Computed values

Zr2Ga [P63/mmc, hexagonal], (10-10) surface plane, 4.2 Å film / r²SCAN / surface energy γ: 1.96 J/m2
RuH [Fm-3m], (110) surface, 11.2 Å film / vdW-DF3-opt2 (remark: doubtful: it includes the strain energy of another functional's geometry) / surface energy γ: 2.62 J/m2
Ba2Se3 [P-1, triclinic], (010) surface plane, 9.8 Å film / GGA-PBEsol / surface energy γ: 0.48 J/m2
TlSe-type InGaTe2, (100) surface plane, 4.1 Å film / TM (remark: doubtful: it includes the strain energy of another functional's geometry) / surface energy γ: 0.34 J/m2
LiYF4 [I41/a], (101) surface, 9.3 Å film / r²SCAN+rVV10 (remark: doubtful: the cell's symmetry or starting geometry may have kept it from a lower structure) / surface energy γ: 1.27 J/m2
MoCo3Al2 [P4/mmm], (101) surface, 7.9 Å film / BLYP (remark: doubtful: it includes the strain energy of another functional's geometry) / surface energy γ: 2.19 J/m2
MgCuP [P63mc, hexagonal], (11-20) surface plane, 7.9 Å film / HSE / surface energy γ: 0.78 J/m2
AgIn2Sn2 [I4mm], (100) surface, 13.0 Å film / PET-OMat-S (machine-learned potential) (remark: doubtful: the cell, or its vacuum, may be too small for this result) / surface energy γ: 0.34 J/m2